DFT results

Ta2RuRh in C2/m, #12 was studied in r²SCAN, where its V/N equals 15.8 A^3/atom.
LaAgAl4Ge2 in R-3m was studied in r²SCAN, where its dip position in the reflection spectrum equals 400 nm and its reflectivity at the dip wavelength equals 46 %.
Within r²SCAN+U, Rb2NaWF6 in Fm-3m, #225 is found to have a n(Rb 4p) per atom summed over filled states of 6.0, a band center ε_4p − E_VBM of occupied Rb states of -10.51 eV, a n(W 5d) per atom summed over filled states of 3.8, a band center ε_5d − E_VBM of occupied W states of -2.55 eV, a n(F 2p) per atom summed over filled states of 5.7 and a band center ε_2p − E_VBM of occupied F states of -4.90 eV.
Within r²SCAN, Zr2CuGe4 in Cmcm, #63 is found to have a real relative permittivity (n² − k²) at 633 nm of 3.6 and an ε″(633 nm) of 27.
LiTl3F4 in Pmn21, #31 was studied in r²SCAN, where its electron DOS effective mass equals 1.9 mₑ, its conduction band effective density of states N_c at 300 K equals 6.8e+19 per cm³, its energy separation between the two lowest conduction bands equals 0.25 eV, its hole effective mass equals 2.4 mₑ, its valence-band density-of-states effective mass equals 3.0 mₑ and its valence band effective density of states N_v at 300 K equals 1.3e+20 per cm³.
Within r²SCAN+rVV10, CaHBr (calcium hydride bromide) in Cmcm, #63 is found to have a hole effective mass along [100] of 3.7 mₑ, an effective hole mass along the crystallographic c axis of 3.9 mₑ and a m*_h,b of 14 mₑ.
Y2ZnAl3 in P63/mmc, #194 was studied in r²SCAN, where its average Y Bader charge equals 1.38 e, its average Zn Bader charge equals -1.05 e and its average Al Bader charge equals -0.57 e.
CoTa2S5 in Cmcm, #63 was studied in HSE06, where its calculated energy band gap equals 0.25 eV.
Within r²SCAN+rVV10, RbTlPSe4 in P21/m is found to have a DOS at E_F with SOC of 0.59 per eV per atom.
Within r²SCAN, LaIr2B2N in I4/mmm, #139 (remark: metallic, and in good metals electrons carry most of the heat) is found to have an electron thermal conductivity k_e at 300 K (WF law) of 42 W/m·K, a K/G of 2.39, a longitudinal sound velocity v_L of 5.57 km/s, a shear wave velocity of 2.88 km/s, a mean sound velocity v_m of 3.23 km/s, a T_Debye of 411 K and a minimum lattice thermal conductivity of 1.2 W/m·K.
Zn3BeS4 in R3m, #160 was studied in r²SCAN, where its rigidity modulus equals 39.6 GPa, its Young's modulus E equals 102 GPa, its Poisson's ratio ν equals 0.29, its ρ equals 3.78 g/cc, its bulk modulus (K) equals 82.0 GPa and its universal anisotropy factor A_U equals 0.69.
Within r²SCAN, Ag2SnBi in P4/mmm, #123 is found to have a n(Ag 4d) per atom summed over filled states of 9.8, a centre of gravity of the occupied Ag 4d states with respect to the Fermi energy of -5.10 eV, a n(Sn 5s) per atom summed over filled states of 1.8, a centre of gravity of the occupied Sn 5s states with respect to the Fermi energy of -6.82 eV, a n(Sn 5p) per atom summed over filled states of 2.7 and a centre of gravity of the occupied Sn 5p states with respect to the Fermi energy of -3.34 eV.
CuV2O6 (copper metavanadate) in P-1, #2 was studied in r²SCAN, where its average Cu Bader charge equals 1.33 e, its average V Bader charge equals 2.31 e and its average O Bader charge equals -0.99 e.
Within r²SCAN, Pt6InAs in P4/mmm, #123 is found to have a V_zz(In) of 0.77 ×10²¹ V/m², an asymmetry parameter η of the In EFG tensor of 0.00, an abs(C_Q) for In of 14.3 MHz, a highest zero-field quadrupole resonance frequency of the In nuclei of 2.39 MHz, a V_zz(As) of -0.34 ×10²¹ V/m² and an asymmetry parameter η of the As EFG tensor of 0.00.
K2GeAs2 in Ibam, #72 was studied in r²SCAN+rVV10 shifted to the HSE06 gap, where its refractive index n along [100] at λ = 589 nm equals 2.80, its refractive index at 589 nm for light polarized along b equals 2.87 and its n (E ∥ c, λ = 589 nm) equals 3.27.
Within r²SCAN, 193Ir Mössbauer spectroscopy of Y2RhIrIn4 in Amm2, #38 is found to have an Ir isomer shift relative to Ir metal of 0.22 mm/s.